We ran HSE06 ΔSCF on r²SCAN geometries on a Ga atom (with a share of the trapped electrons; neighbours O at 1.86, 1.93 and 1.93 Å; nearest metal Ga at 2.46 Å; 1.7 Å from the defect) at an O vacancy with one H 2.1 Å away (charge -1; as H on metal; the missing O was bonded to 3 Ga; the metals nearest to the vacant site are Ga at 1.5 Å, Ga at 1.7 Å, Ga at 2.5 Å, Ga at 3.5 Å and Zn at 3.5 Å) in amorphous Ga-Zn mixed oxide with a molar Ga-to-Zn ratio of 5:1 (remark: not checked against measurements; a learned potential made the glass; metals trap two of the electrons; without the cell's charged background, about 0.2 eV higher per unit of positive charge) and found that its core-electron binding energy shift ΔCEBE of Ga 2p from the Ga mean in the defect-free film is -0.77 eV.